DFT results

Compound, Symmetry, Case, Functional, Remark, Result
AgCu2Al intermetallic, "P4mm, tetragonal", -, HSE06 hybrid DFT, -, density of states N(E) averaged over approximately EF ± 0.4 eV 0.210 states/eV per atom
calcium copper oxide Ca2CuO3, "Immm, orthorhombic", "P_O defect (next to 2 Cu), 1 of 15 replaced", r2SCAN-L, -, density of states N(E) averaged over approximately EF ± 0.4 eV 0.210 states/eV per atom
yttrium uranium oxide YUO4, "I41/amd, tetragonal", "Pa_U defect, 1 of 4 replaced", r2SCAN meta-GGA, doubtful, density of states N(E) averaged over approximately EF ± 0.4 eV 0.067 states/eV per atom; spin polarization around the Fermi energy 98.31 %
Nb2CSe2, "C2/m, monoclinic", -, r2SCAN-L, -, density of states N(E) averaged over approximately EF ± 0.4 eV 0.265 states/eV per atom
Cu3AsS4, "P-43m, cubic", "Te_S defect, 1 of 16 replaced", HSE06 hybrid DFT, -, density of states N(E) averaged over approximately EF ± 0.4 eV 0.146 states/eV per atom
AuAgCu2 intermetallic, "P4/mmm, tetragonal", "Vac_Cu (q = 0) defect, supercell of 32 atoms", DFT (PBEsol), -, density of states N(E) averaged over approximately EF ± 0.4 eV 0.278 states/eV per atom
hafnium titanium nickel silicide HfTiNi2Si2, "Amm2, orthorhombic", -, DFT (PBEsol), -, density of states N(E) averaged over approximately EF ± 0.4 eV 0.695 states/eV per atom
ScIrGa intermetallic, "Pnma, orthorhombic", "Zn_Ga defect, 1 of 8 replaced", DFT-LDA, -, density of states N(E) averaged over approximately EF ± 0.4 eV 0.548 states/eV per atom
strontium palladium ruthenium germanide SrPdRuGe2, "I-4m2, tetragonal", -, HSE06 hybrid DFT, -, density of states N(E) averaged over approximately EF ± 0.4 eV 0.264 states/eV per atom
niobium sulfide Nb3S4, "P63/m, hexagonal", "Zr_Nb defect, 1 of 12 replaced", r2SCAN meta-GGA, -, density of states N(E) averaged over approximately EF ± 0.4 eV 0.337 states/eV per atom
PtCoO2, R-3m, -, r2SCAN+SOC, -, density of states N(E) averaged over approximately EF ± 0.4 eV 0.162 states/eV per atom
Mg4Pt5Al intermetallic, "P4/mmm, tetragonal", -, DFT (PBEsol), -, density of states N(E) averaged over approximately EF ± 0.4 eV 0.245 states/eV per atom
CoSn2 intermetallic, "I4/mcm, tetragonal", "Ta_Co defect, 1 of 8 replaced", HSE06 hybrid DFT, -, density of states N(E) averaged over approximately EF ± 0.4 eV 0.340 states/eV per atom
TiCoPtAl, I-4m2, "Nb substituting for Ti, 1 in 8", HSE06 hybrid DFT, -, density of states N(E) averaged over approximately EF ± 0.4 eV 0.316 states/eV per atom
Ca2HfZr3Ir4 intermetallic, "C222, orthorhombic", -, MS2, -, density of states N(E) averaged over approximately EF ± 0.4 eV 0.632 states/eV per atom
Ti2MnSe6, C2/m, "V substituting for Ti, 1 in 6", rVV10, -, density of states N(E) averaged over approximately EF ± 0.4 eV 0.451 states/eV per atom; spin polarization around the Fermi energy 15.28 %; total spin magnetic moment of the cell 10.05 Bohr magnetons; maximum local spin moment 2.919 Bohr magnetons
Ca2Pd3Ga, R-3m, "Ta substituting for Ca, 25% Ta", r2SCAN+SOC, -, density of states N(E) averaged over approximately EF ± 0.4 eV 0.595 states/eV per atom
Sc6SeS5, "C2/m, monoclinic", "P_S defect (site 2 of 3), 1 of 20 replaced", BEEF-vdW, -, density of states N(E) averaged over approximately EF ± 0.4 eV 0.549 states/eV per atom
Fe4Co7Pt3, P4mm, -, SCAN+rVV10, -, density of states N(E) averaged over approximately EF ± 0.4 eV 0.514 states/eV per atom; spin polarization around the Fermi energy -48.43 %; maximum local spin moment 2.959 Bohr magnetons
Ti3VC3N, "R3m, rhombohedral", "C_N (q = 0) defect, supercell of 32 atoms", DFT (PBEsol), -, density of states N(E) averaged over approximately EF ± 0.4 eV 0.307 states/eV per atom
molybdenum ruthenium germanide MoRuGe4, "P21/m, monoclinic", -, BEEF-vdW, -, density of states N(E) averaged over approximately EF ± 0.4 eV 0.425 states/eV per atom
La6AuGa intermetallic, "C2/m, monoclinic", "Ge_Ga defect, 1 of 4 replaced", r2SCAN+rVV10+SOC, -, density of states N(E) averaged over approximately EF ± 0.4 eV 0.970 states/eV per atom
Mg3HfCo8, P3m1, "neutral Mg-on-Co antisite (site 3 of 4), 36-atom cell", r2SCAN meta-GGA, -, density of states N(E) averaged over approximately EF ± 0.4 eV 0.772 states/eV per atom; spin polarization around the Fermi energy -51.34 %; total spin magnetic moment of the cell 33.75 Bohr magnetons; maximum local spin moment 1.849 Bohr magnetons
Ti4Zn intermetallic, "I4/mmm, tetragonal", "Vac_Ti (q = 0) defect (next to 8 Ti and 4 Zn), supercell of 25 atoms", r2SCAN+D3(BJ), -, density of states N(E) averaged over approximately EF ± 0.4 eV 1.082 states/eV per atom